Calculated properties

According to PET-OMat-S (machine-learned potential), rhombohedral Ca<sub>4</sub>HfNb<sub>3</sub>N<sub>8</sub> [R-3m, rhombohedral] has a bulk modulus B<sub>0</sub> of 180 GPa.
At the rVV10 level, rhombohedral Zr<sub>3</sub>VTe<sub>8</sub> [R-3m, rhombohedral] (remark: without LO-TO splitting) shows a highest phonon wavenumber at q = 0 (without LO–TO splitting) of 211 cm-1.
At the optB86b-vdW level, Pb substituting for W in WAl5 [P6322] (1 in 8) shows a density of electronic states g(E) within roughly 0.4 eV on either side of the Fermi level of 0.306 states/eV per atom.
At the HSE level, a substitutional N impurity at the O site in tetragonal Na<sub>2</sub>TlPO<sub>4</sub> [I-42m, tetragonal] (1 in 16) shows a computed largest spacing between adjacent energy levels near the Fermi level of 2.228 eV, a computed electronic gap between occupied and empty levels of 1.639 eV, a net spin magnetisation per cell of 1 μB and a largest single-site spin moment (m<sub>max</sub>) of 0.475 μB.